Simulation summary

| crystal | symmetry | system | method | remark | electron work function [eV] |
|---|---|---|---|---|---|
| TaW2Mo4 | I4mm | (110) surface, 11.1 Å film | DFT (r2SCAN) | - | 4.59 |
| AgCu4 | C2/m | (001) surface, 8.2 Å film | hybrid DFT (HSE06) | - | 4.23 |
| In4PAs2Sb | I-42m | (100) slab, t_film = 12.3 Å | hybrid DFT (HSE06) | doubtful | 4.57 |
| Mg2Y3Au3Zn | Amm2 | (010) surface, 13.0 Å film | r2SCAN+SOC | - | 3.38 |
| MnCo5Ga4 | P4/mmm | (110) slab, t_film = 8.0 Å | hybrid DFT (HSE06) | doubtful | 4.42 |
| MnRh5In4 | P4/mmm | (101) surface, 6.2 Å film | DFT (PBEsol) | - | 4.02 |
| Fe4Pt4Ni | I4/mmm | (100) slab, t_film = 8.1 Å | DFT (r2SCAN) | - | 4.66 |
| NpOSe | P4/nmm | (100) slab, t_film = 7.6 Å | SOGGA | doubtful | 4.42 |
| Y4AuAl3 | P4/mmm | (110) surface, 5.0 Å film | TM | - | 3.19 |
| Mo2CoNi2Si4 | P-3m1 | (11-20) slab, t_film = 5.6 Å | DFT (r2SCAN) | - | 4.34 |
| Rh2CoAl | - | (11-20) film, about 8 Å thick, with Pt for the outermost Al | hybrid DFT (HSE06) | doubtful | 4.51 |
| MgIr2Zn6 | - | (11-20) film, about 7 Å thick ({10-10} on the underlying hexagonal axes) | DFT (PBEsol) | - | 4.19 |
| CoSb2O3Br2 | - | lead incorporated on the antimony sublattice in a sheet, 12.5% Pb doping | DFT (PBEsol) | not the ground state; doubtful | 5.18 |
| Pd2Sn4Sb | R-3m | (10-11) surface, 7.7 Å film | hybrid DFT (HSE06) | - | 4.21 |
| YPdZn | P-62m | (10-10) slab, t_film = 18.7 Å | WC | - | 2.69 |
| SrAu2AgAl2 | - | thin film exposing the (11-20) face, around 9 angstroms thick, outermost silver swapped out for magnesium | mBEEF | - | 4.00 |
| Ti2Ge | I4/mmm | (001) slab, t_film = 21.4 Å | DFT (PBEsol) | - | 3.68 |
| LaNiCuSi2 | P4/nmm | (100) slab, t_film = 6.1 Å | DFT (PBEsol) | - | 3.86 |
| TiAl2 | Pmmn | (100) slab, t_film = 7.7 Å | r2SCAN+rVV10 | - | 3.81 |
| Hf2Au3 | P4/nmm | (100) slab, t_film = 5.3 Å | DFT (PBEsol) | - | 4.16 |
| ZrCd | P4/nmm | (110) slab, t_film = 6.5 Å | HISS | - | 3.66 |
| AcFI2 | - | tellurium incorporated on the iodine sublattice in a sheet, 1-in-18 replacement | TASK | - | 6.14 |
| TiTaMn | - | thin film exposing the (110) face, ~11 Å thick | DFT (PBEsol) | - | 4.53 |
| YSi2 | - | (10-11) film, about 8 Å thick, with Ge for the outermost Si | HISS | - | 4.04 |
| V3Mo2 | R-3m | (11-20) slab, t_film = 8.5 Å | DFT (PBEsol) | - | 4.71 |
| Zr4GaSi | - | (101) film, about 8 Å thick (on the ordered crystal's own axes), with Sn for the outermost Ga | rev-vdW-DF2 | - | 3.73 |
| Ca2MgPt2 | Immm | (100) surface, 4.3 Å film | DFT (PBEsol) | - | 3.28 |
| Ni2AuSn4 | R-3m | (11-20) slab, t_film = 10.5 Å | DFT (PBEsol) | - | 4.53 |
| Ni8Cu3 | C2/m | (100) slab, t_film = 3.8 Å | DFT (r2SCAN) | - | 4.74 |
| Mo2Al | P-3m1 | (10-11) slab, t_film = 8.8 Å | HSE12s | - | 3.86 |
| V2Al3 | P4132 | (110) slab, t_film = 9.4 Å | WC | - | 3.99 |
| PtNiZn3 | C2/c | (001) slab, t_film = 8.6 Å | HSE12 | - | 4.76 |